Si5C3 (I-42m), ε_[001] = +1.5%, uniaxial by non-SCC DFTB (tight binding) -> volume per atom 14.4 Å³ per atom
Mn-In compound MnIn (P6/mmm), ε_[11-20] = +2%, uniaxial by SevenNet-0 (machine-learned potential) -> volume per atom 19.9 Å³ per atom